First-principles data

cubic AlPt₃, -1.6% biaxial strain parallel to (110)
functional: DFT (LDA)
near-Fermi-level density of states (DOS, window half-width ≈ 0.2 eV): 0.630 states/eV per atom
mean Fermi speed: 4.022 10⁵ m/s
elastic strain energy: 10.63 meV atom⁻¹
average in-plane normal stress (+ tensile, − compressive): -7.746 GPa

B2 AlRu
functional: HSEsol
remark: without LO-TO splitting
maximum zone-center phonon frequency (no LO-TO splitting): 326 cm⁻¹